First-principles data

Calculations on CuPdTa₄ in P4/mmm with RPA@r²SCAN yield a heat of formation of -0.06 eV/atom.
Calculations on Pt₇Mn in I4/mmm with r²SCAN yield a volume per atom of 15.2 A^3/atom.
With PBEsol+DMFT, we obtain for NiIrFeV in Pmmm ((001) plane strained biaxially by +1%) a calculated band gap Eg of 0.00 eV.
With SevenNet-l3i5 (machine-learned potential), we obtain for Zr₄C₂NO in Imma a volume per atom of 12.8 A^3/atom.
Calculations on Cd₂NiC₁₀N₄O₈H₁₄Cl₄ in P-1 with BEEF-vdW yield a maximum atom-resolved spin moment of 1.585 μ_B.
With PET-OMAD-S (machine-learned potential), we obtain for TlLi₂Cl₅ in I4mm (remark: without LO-TO splitting) an ω_max(Γ) of 320 cm-1.
Calculations on CuMn₄Hf₅ in P4/mmm with GGA-PBEsol yield a mass per unit volume of 12.66 g/cm3, an average distance from each atom to its closest neighbor of 2.693 Å, a lattice constant a of 3.126 Å, a c of 15.78 Å and a Cu-site bond length averaged over the 8 nearest neighbours of 2.792 Å.
Calculations on rhombohedral graphite (carbon) in R-3m (-1.5% uniaxial strain parallel to [11-20]) with r²SCAN+rVV10 yield an elastic strain energy of 6.870 meV/atom and a σ_uniaxial (tensile > 0) of -16.70 GPa.